DFT results

| Formula | Space group | System | Method | Remark | μ_Pd in the PAW sphere at defect charge state q = +2 [Bohr magnetons] | μ_Pd in the PAW sphere at defect charge state q = +1 [Bohr magnetons] |
|---|---|---|---|---|---|---|
| α-Ga2O3 | R-3c | interstitial Pd | DFT-r2SCAN | the spin is unsure; a lower state may be missing | 1.20 | 0.70 |